Calculated properties

Crystal, Symmetry, Case, Method, Remark, Result
amorphous In-Ga-O with In:Ga = 1:5, -, "O atom (bonded to 1 In and 2 Ga; 1.68 Å from the defect) at an O vacancy (charge +2; the missing O was bonded to 1 In and 3 Ga; nearest metals In at 2.0 Å, Ga at 2.2 Å, Ga at 2.4 Å, Ga at 2.8 Å and Ga at 3.3 Å)", HSE06 on r2SCAN geometries, such values missed their lab check; a learned potential made the glass; includes a lasting rearrangement of the glass, ¹⁷O quadrupole coupling constant (C_Q) 6.41 MHz
first intermediate in the aqueous cleavage of the Ti-O bond of Ti(OH)3-OSi(OH)3 (a cluster model of a silicate of Ti) by F⁻, -, "3 further explicit waters, etchant at 1 mol/L, a path on which the metal first binds the new group; at this point: with the bond whole and a new group other than water on the metal", ωB97M-V/SMD//B3LYP-D4, -, Wiberg bond order between the central Ti and the leaving O 0.78; charge of the central Ti in Knizia's intrinsic atomic orbital scheme 1.49 e; partial charge on the leaving oxygen from intrinsic atomic orbital analysis -0.95 e; Ti-F Wiberg bond order (new bond) 0.69
a-InGaZnO (In:Ga:Zn = 5:1:6), -, "O atom (bonded to 1 In and 3 Zn; 3.49 Å from the defect) (the higher in coupling of 2 such) at an O vacancy holding one H (charge -1; as H on metal; the missing O was bonded to 2 In and 2 Zn; nearest metals Zn at 1.8 Å, In at 2.0 Å, Zn at 2.3 Å, In at 2.7 Å and In at 3.7 Å)", r2SCAN meta-GGA, "such values missed their lab check; a learned potential made the glass; it may ionize in a larger cell; metals trap two of the electrons, and in HSE06 such forms are almost never as stable as charge +1", ¹⁷O quadrupole coupling constant (C_Q) 2.95 MHz; EFG asymmetry parameter η 0.64
clean monoclinic HfO2(-111) surface, -, surface O atom (bonded to 3 Hf; 2.5 Å below the surface's top heavy atom; one of 3 alike), r2SCAN+rVV10, -, smallest bond length d(O–Hf) 1.99 Å; largest bond length d(O–Hf) 2.19 Å
hexagonal Pt2Si3, P63/mmc, r2SCAN structure, LAK + Boltzmann transport with a constant mean free path, the same calculation in r2SCAN missed its lab check, "Hall carrier concentration nH at 295 K (from the magnitude of the mean RH) 3.64 ×10²² cm⁻³; μ_Hall/ℓ (T = 295 K, MFP ℓ in nm) 1.28 cm²/Vs"
"isolated Au atom on defective free-standing ML InSe (one V_Se, upper face)", -, at the transition state for passing through, r2SCAN+rVV10, -, E_def of the sheet 0.28 eV
beta-silicon nitride, -, "Pt dopant on a Si site, net spin 1 μB at charge -3 and 0 μB at charge -4", r2SCAN meta-GGA, an unsure charge correction; such values missed their lab check, emission bandwidth at 0 K for hole capture by a center of charge -4 0.46 eV
beta-gallia, C2/m, "Na dopant on a Ga site, in its lowest form at each charge", DD-r2SCAN, the supercell may bias an open shell's anisotropy; not checked against measurements, "sensitivity of the defect formation energy to biaxial tensile strain in the (001) plane, charge state -1, electron chemical potential at the VBM -175 meV/%; slope of defect formation energy vs. tensile strain, uniaxial stress along [100], charge -1, Fermi level at the valence band edge -40 meV/%"
Mo-rich antiphase boundary on (0 0 1) with displacement vector 1/3[0 0 -1] in C11b MoSi2, -, -, r2SCAN meta-GGA, -, radius of the largest sphere containing no nuclei 1.81 Å
α-aluminium oxide, -, "Au dopant on an Al site, charge +2, no free-carrier scattering, 1e20 defects/cm³, averaged over directions", r2SCAN + T-matrix and Boltzmann transport, this method missed its lab check on dopants that give free carriers; the defect's scattering is probably a little low; may not be converged in the phonon mesh, "κL (300 K, defect IFC perturbation only) 34.9 W/m-K"
V_O with added H near the a-Al2O3/a-InGaZn4O7 interface, -, 6.4 Å into the amorphous InGaZn4O7 from interface 1, HISS, one site in one model; the passivant doesn't stay bonded at the defect; includes a wider rearrangement of the stack; not checked against measurements, "binding energy with respect to atomic H (positive = exothermic binding), q = +1 → +1 3.84 eV; H binding energy with EF at the conduction band edge of a-InGaZn4O7 (free-atom reference, positive = bound) 2.73 eV"
an O vacancy with added NH near the interface of amorphous SiO2 on amorphous InGaZnO4 (model 2), -, 1.7 Å into the amorphous SiO2 from interface 1, HISS, one site in one model; includes a wider rearrangement of the stack; not checked against measurements, "binding energy with respect to a gas-phase NH radical, positive when bound, with charge q = +2 before and after 3.56 eV"
oxidative attack of H2O2 on the Ge–Si bond of the Ge(SiH3)2F–SiH3 cluster model of SiGe in water, -, "3 further explicit waters, etchant at 1 mol/L, multistep oxidation", ωB97M-V/SMD//B3LYP-D4, this method missed its lab check, "Eel(reactant complex) − Eel(separated reactants) -34.7 kJ/mol; relative electronic energy of TS1 (Si–O formation and 2 H transfers, separated reactants taken as zero) 31.8 kJ/mol; electronic energy of the intermediate relative to the separated reactants (with the bond whole) 24.8 kJ/mol; electronic energy of the second transition state relative to the separated reactants (Ge-O forms, Ge-Si breaks, O-O breaks and 2 H transfers) 40.2 kJ/mol; relative electronic energy of the product complex (separated reactants set to zero) -482.2 kJ/mol"
"dissociative (e,2e) reaction of gas-phase RuS yielding Ru⁺ and atomic S", -, -, B2GP-PLYP-D3(BJ)//ωB97X-D3(BJ), "not checked against measurements; includes a large, rough spin-orbit shift; an atom's spin-orbit lowering may be too small", thermochemical threshold Eth(0 K) 11.23 eV
adsorbed Al(acac)(CH3)2 on rhodium (111), -, acac: acetylacetonate, optB88-vdW//rev-vdW-DF2, "the same calculation in rev-vdW-DF2 missed its lab check; a bond is so stretched that an adsorbate may be little more than its pieces; some starts fell apart, so it may be short-lived", "adsorption energy ΔE_ads (exothermic negative) -2.07 eV; ΔEf [Al(s), CH4(g), H2O(g), H2(g) reference] 2.24 eV"
an isolated pair of neutral Be and Pt atoms, -, "lowest electronic state found, relative to the separate atoms", scalar-relativistic Hartree-Fock, "not checked against measurements; lacks spin-orbit coupling, which matters here", interaction energy ΔE_int at 0.7 Å 167.7 eV; interaction energy ΔE_int at 0.8 Å 101.9 eV; interaction energy ΔE_int at 0.9 Å 62.34 eV; interaction energy ΔE_int at 1 Å 38.09 eV; interaction energy ΔE_int at 1.1 Å 22.89 eV; interaction energy ΔE_int at 1.2 Å 13.46 eV
substitutional Ti at the Sc site 2.6 Å below the Al/Sc-terminated Al3Sc(111) surface, -, -, r2SCAN+rVV10 on rescaled rev-vdW-DF2 geometries, the same calculation in rev-vdW-DF2 missed its lab check on pure metals, "substitution energy E_sub (Ti on the Sc site, elemental solid reference states) 0.21 eV; solute segregation energy (zero at the corresponding site 4.9 Å deep, negative where this site is more stable) -0.05 eV"
germanium, -, "Ta interstitial defect, with the pure elements as reservoirs", rev-vdW-DF2 with HSE06 band edges, an unsure finite-size correction; a lower state may be missing; not checked against measurements, energy of defect formation with the Fermi level at the gap centre 4.02 eV; most stable charge state with the Fermi level at midgap 1 e
hydroxylated α-cristobalite SiO2(101) with 4.9 single silanols per nm², -, "etch step (*O)3SiF + FNO(g) → (*O)2SiF2 + *ONO (FNO breaking the Si-O back bond), 1.63 nm² cell", r2SCAN+rVV10, not checked against measurements, ΔE_ads before reaction (negative if bound) -0.51 eV; product energy with respect to the separated reactants 0.17 eV
cubic IrAl, Pm-3m, "isolated 2.96 nm thick (110) slab, 14 atomic layers", PBEsol on rescaled r2SCAN geometries, this method missed its lab check on elements' work functions, work function 5.13 eV
the aqueous cleavage of the Si-O bond of Si(OSiH3)(CH3)2-OSiH3 (a cluster model of a low-k organosilicate) by acid hydrolysis with H3O⁺, -, "3 further explicit waters, etchant at 1 mol/L, associative path", PBE0-D3(BJ)/SMD//B3LYP-D4, "this method missed its lab check; the change with temperature is unreliable; probably too high, as the hydronium must stay beside the bond", log10 of the per-bond transition state theory rate in s⁻¹ at 80 °C in 1 M etchant -2.0; log10 of the per-bond transition state theory rate in s⁻¹ at 160 °C in 1 M etchant -0.9
C54 TiSi2(001) / 4 atomic planes of rock-salt TiN(001) / C54 TiSi2(001) junction, -, "listed from the bottom up, matched at 5:12:5 surface cells, strained by up to 3.9%, each crystal's close-packed rows turned from the last one's by 15° then 15°, with a the shortest axis and c the longest", LAK + Landauer transport, the same calculation in r2SCAN missed its lab check on sharp joins of pure metals; an idealized interface; may not be converged, resistance-area product 3.85 fΩ m²; mean electron reflectivity 66.9 %; Landauer conductance per unit area 0.1736 ×10¹⁵ S/m²
cubic cobalt monosilicide, P213, "isolated 0.51 nm thick (111) slab, 8 atomic layers, unlike faces with the top one Co-terminated and cut 0.71 Å above the next Si layer, 300 K, current along [10-1]", PBEsol on rescaled r2SCAN geometries, not checked against measurements; a lower magnetic state may have been missed; functionals differ widely on its moments, ballistic Landauer conductance per unit width at μ − EF = -0.2 eV 1.80 G₀/nm; ballistic Landauer conductance per unit width at μ − EF = -0.1 eV 2.23 G₀/nm; ballistic Landauer conductance per unit width at μ − EF = +0.1 eV 2.40 G₀/nm; ballistic Landauer conductance per unit width at μ − EF = +0.2 eV 2.17 G₀/nm
amorphous InGaZnO4 with one O atom replaced by N, -, "at an O site originally bonded to Ga at 1.92 Å, Zn at 1.94 Å, Zn at 1.99 Å, Zn at 2.06 Å", HSE06 (relaxed in HSE06), "a learned potential made the glass; not checked against measurements, and a related check on crystals missed; one site in one model", "O-vacancy filling reaction energy vs. ½N2 (q_empty = 0, q_filled = -1, EF at CBM, favorable below zero) -0.44 eV; O-vacancy filling reaction energy vs. ½N2 (q_empty = +2, q_filled = -1, EF at CBM, favorable below zero) -1.00 eV"
clean (100) surface of TiN, -, "reaction Hf(NEtMe)4 → Hf(NEtMe)3* + NEtMe* (Hf(NEtMe)4 = tetrakis(ethylmethylamido)hafnium), 1.16 nm² cell", rev-vdW-DF2//r2SCAN+rVV10, r2SCAN+rVV10 missed its lab check on barriers; crowded by its periodic images, ΔE‡ (from the adsorbed state) 1.38 eV; energy of the transition state with respect to the separated reactants -0.95 eV
an O vacancy with added F near the interface of amorphous Al2O3 on amorphous InGaZnO4, -, 6.6 Å into the amorphous InGaZnO4 from interface 2, HSE06 hybrid DFT, one site in one model; includes a wider rearrangement of the stack; not checked against measurements, "E_bind (> 0 if bound) relative to interstitial F 6.3 Å into amorphous InGaZnO4, EF at CBM (a-InGaZnO4) 1.22 eV"
a shorted capacitor of wurtzite AlN (0001) between Ta(111) electrodes, -, "8 cation planes thick, bcc Ta strained to fit the film, abrupt single-domain model", LDA on r2SCAN+rVV10 geometries, not checked against measurements; an electrode reconstructed, internal electric field along the film normal (positive along the polarization) 0.2 MV/cm
"Co(0001), with a full layer of H in fcc hollows", -, "reaction H2 → H* + H*, 0.84 nm² cell", optB88-vdW//r2SCAN+rVV10, r2SCAN+rVV10 missed its lab check on barriers, ΔE‡ (from the adsorbed state) 1.50 eV; energy of the transition state with respect to the separated reactants 1.44 eV
gas-phase dissociation ZrCpCl2⁺ → ZrCpCl⁺ + Cl, -, -, ωB97M-V//ωB97X-D3(BJ), not checked against measurements, ΔE of dissociation at 0 K 4.47 eV
As_2O≡Ga• near Al2O3 on cation-terminated In0.5Ga0.5As(001), -, "0.5 Å into the In0.5Ga0.5As from interface 2, the lower cation-terminated (001) face of In0.5Ga0.5As against Al2O3, total charge 0, reaction: Ga-H + HF → Ga-F + H2", HSE06 hybrid DFT, one path at one site in one model; not checked against measurements, "IS energy vs. isolated neutral passivated site + HF(g) -0.15 eV; relative energy of the transition structure (zero: neutral passivated defect alone + gaseous HF) 0.02 eV; final-state energy relative to the isolated neutral passivated site and gas-phase HF -0.78 eV; reaction energy referenced to isolated reactants, with the products fully separated -0.97 eV"
amorphous In-Ga-Zn oxide (In:Ga:Zn = 10:1:1), -, "10 O atoms (those within 4 Å of the defect) at an O vacancy (charge +2; the missing O was bonded to 3 In; nearest metals In at 2.3 Å, In at 2.5 Å, In at 3.0 Å, In at 3.2 Å and In at 3.5 Å)", r2SCAN meta-GGA, "not checked against measurements; a learned potential made the glass; without the cell's charged background, about 0.2 eV higher per unit of positive charge", average initial-state O 1s BE shift vs. the same atoms in the defect-free cell 0.19 eV
"(La, Al)-codoped ZrO2 in the antipolar Pbca structure (6.25% and 6.25% cation substitution, respectively, with compensating vacancies at 3.12% of O sites)", -, "stress-free, one quasi-random Zr28La2Al2O62 cell", r2SCAN+rVV10, not checked against measurements; the polar phase is strongly distorted, ΔE vs. Pca2_1 -8.1 meV per formula unit